Crystal & Space group & System & Functional & Bader charge of Be in the lowest-energy configuration [e] & Local magnetic moment on Be in the most stable configuration [μ_B] & Defect-induced volume change upon relaxation, lowest-energy state [Å³] & Shortest Be-Pd distance in the lowest-energy state [Å] & Shortest Be-Si distance in the lowest-energy state [Å] \\
\hline
Pd₂Si & No. 189 & diffusion of interstitial beryllium & DFT (r2SCAN) & 1.49 & 0 & 9.0 & 2.30 & 2.43 \\